First-principles data

With hybrid DFT (HSE06), we obtain for a (110) slab of Cl₂HgO₂Pb₂ (C2/m, No. 12) (7.3 Å film) an electron affinity (EA) of 3.39 eV.